{"compound": "orthorhombic Ba₂In₂O₅", "system": "[100] axis strained uniaxially by +2%", "method": "PBEsol", "longest In bond length in the first coordination shell [angstrom]": 2.345, "average transverse strain [%]": -0.761}
{"compound": "lithium palladium hydride Li₂PdH₄", "space_group": "I4/mmm, No. 139", "method": "PBEsol", "static relative permittivity": 9.2}
{"compound": "holmium nickel antimonide HoNiSb", "space_group": "F4̄3m, No. 216", "method": "MACE-MPA-0 (machine-learned potential)", "remark": "without LO-TO splitting", "highest phonon wavenumber at q = 0 (without LO–TO splitting) [cm^-1]": 175}
{"compound": "sodium gold telluride NaAuTe", "space_group": "P6₃/mmc, No. 194", "system": "[0001] axis strained uniaxially by -0.5%", "method": "MACE-MPA-0 (machine-learned potential)", "lowest zone-center optical phonon frequency (negative if imaginary) [cm^-1]": 14.88}
{"compound": "Ga5AlN6", "space_group": "Cm", "method": "GFN1-xTB (tight binding)", "atomic volume [Å³/atom]": 12.9}
{"compound": "thorium aluminum carbide ThAl₄C₄", "space_group": "I4/m, No. 87", "method": "PBEsol", "atomic volume [Å³/atom]": 12.4}
{"compound": "sodium lithium vanadium oxide Na₃LiV₈O₁₆", "space_group": "Pm, No. 6", "method": "r²SCAN", "net spin moment [Bohr magnetons per atom]": 0.43}
{"compound": "Tl₂Ga₂SeTe₃", "space_group": "Fmm2, No. 42", "system": "(100) biaxial strain, ε = +2%", "method": "r²SCAN+rVV10", "calculated minimum direct energy gap [eV]": 0.649}
{"compound": "intermetallic Li₃In", "space_group": "Fm3̄m, No. 225", "method": "PBEsol", "elastic modulus C44 [GPa]": 28.52, "νH": 0.252, "longitudinal wave velocity of the polycrystalline aggregate [km/s]": 3.866, "isotropic aggregate VS [km/s]": 2.227, "Debye temperature ΘD from the average sound velocity [K]": 282.3}
{"compound": "In2ClBr", "space_group": "R-3m", "method": "PET-OMat-S (machine-learned potential)", "elastic modulus C44 [GPa]": 9.27, "νH": 0.360, "longitudinal wave velocity of the polycrystalline aggregate [km/s]": 2.446, "isotropic aggregate VS [km/s]": 1.145, "Debye temperature ΘD from the average sound velocity [K]": 116.6}
{"compound": "GeS", "space_group": "Fm-3m", "lab value": "GeS (alpha-SnS type, Pnma): bulk modulus = 40.7 GPa", "method": "r²SCAN+rVV10", "K0 [GPa]": 71}
{"compound": "Y3Sc2InN6", "space_group": "P2/m", "system": "+0.75% uniaxial strain along [100]", "method": "PW91", "calculated minimum direct energy gap [eV]": 0.604}
{"compound": "beryllium zinc oxide BeZn₃O₄", "space_group": "P3m1, No. 156", "method": "HSE06@PBE", "calculated VBM–CBM gap [eV]": 3.15}
{"compound": "lead magnesium sulfide PbMgS₂", "space_group": "P6̄m2, No. 187", "system": "lattice fixed to that of PbCdS₂", "method": "r²SCAN+rVV10", "avg. NN distance rNN [angstrom]": 2.566, "mean distance between the magnesium site and the 3 closest atoms [angstrom]": 2.412}
{"compound": "ReSTe", "space_group": "P3̄m1, No. 164", "method": "PBE+D3(BJ)", "K0 [GPa]": 55}
{"compound": "WMoO6", "space_group": "P4mm", "method": "PET-OMAD-S (machine-learned potential)", "remark": "without LO-TO splitting", "highest phonon wavenumber at q = 0 (without LO–TO splitting) [cm^-1]": 997}
{"compound": "InAlPSb", "space_group": "R3m, No. 160", "system": "(0001) biaxial strain, ε = +4.5%", "method": "r²SCAN", "calculated VBM–CBM gap [eV]": 0.00}
{"compound": "HfTiV2S8", "space_group": "Cmm2", "method": "r²SCAN", "net spin moment [Bohr magnetons per atom]": 0.17}
{"compound": "lanthanum ruthenium aluminum oxide La₃RuAl₂O₉", "space_group": "Cmmm, No. 65", "method": "LDA", "net spin moment [Bohr magnetons per atom]": 0.00}
{"compound": "intermetallic CuZr", "space_group": "Pm3̄m, No. 221", "method": "PBE", "electronic density of states near the Fermi level (within about 0.2 eV) [states/eV per atom]": 1.432, "average band velocity magnitude at EF [10⁵ m/s]": 2.812, "ΔE relative to Cm [meV atom⁻¹]": 30.23}
{"compound": "Mg₅S₃Se₂", "space_group": "R3m, No. 160", "method": "PET-MAD-S 1.6 (machine-learned potential)", "formation energy [eV atom⁻¹]": -1.59}
{"compound": "yttrium lutetium oxide YLuO₃", "space_group": "P3m1, No. 156", "system": "[0001] axis strained uniaxially by +1.6%", "method": "PBEsol", "calculated VBM–CBM gap [eV]": 4.33}
{"compound": "Al₈As₇P", "space_group": "Pmm2, No. 25", "method": "PBEsol", "crystal density [g cm⁻³]": 3.542, "avg. NN distance rNN [angstrom]": 2.437, "cell parameter a [angstrom]": 4.001, "unit-cell parameter b [angstrom]": 8.004, "lattice constant c [angstrom]": 11.29, "mean distance between the phosphorus site and the 4 closest atoms [angstrom]": 2.397}
{"compound": "BeSO₄", "space_group": "I4̄, No. 82", "method": "PBEsol", "static relative permittivity": 4.4}